Calculated properties

With PBEsol, we obtain for a (010) slab of ordered In0.5Ga0.5AlS3 (space group #8) (3.7 Å slab) an ionization energy of 5.6 eV.
With HSE06@PBE, we obtain for a 2D sheet of ordered BiSbSe0.5S1.5Te (space group #6) (2 ML) (remark: doubtful) an ionization energy of 5.7 eV.
With HSEsol, we obtain for the (100) surface of Zn5S3Se2 (space group C2) (17.3 Å film) an ionization energy of 6.4 eV.
With PBE, we obtain for a (11-20) slab of Ga2AlP3 (space group #156) (3.8 Å slab) an ionization energy of 5.8 eV.
Calculations on a (0001) slab of β-Ge3N4 (space group #176) (4.6 Å slab) with PBEsol yield an ionization energy of 6.1 eV.
Calculations on the (100) surface of GaAl2As3 (space group Imm2) (8.0 Å film) with PW91 yield an ionization energy of 5.2 eV.
With PBEsol, we obtain for the (11-20) surface of In2GaSb3 (space group P3m1) (4.5 Å film) an ionization energy of 4.8 eV.
With PBEsol+D3(BJ), we obtain for a 2D sheet of GaSe an ionization energy of 5.8 eV.
Calculations on the (110) surface of rock-salt SrTe (space group Fm-3m) (9.4 Å film) with HSE06@PBE yield an ionization energy of 4.7 eV.
With r2SCAN, we obtain for a (010) slab of ordered In0.4Ga0.2Al0.4P (space group #8) (4.0 Å slab) an ionization energy of 5.9 eV.
With PBE, we obtain for the (010) surface of SnPb2Mg3Se6 (space group C2/m) (18.5 Å film) an ionization energy of 4.1 eV.
Calculations on Si substituting for Sb in a sheet of BiSbTe3 (under +0.8% of biaxial strain in its plane, 14.3% Si) with PBEsol yield an ionization energy of 4.9 eV.